compound	symmetry	functional	density of states within about 0.2 eV of the Fermi level [states/eV per atom]	mean Fermi velocity [10⁵ m/s]
MoRe	No. 156	TPSS	1.114	3.739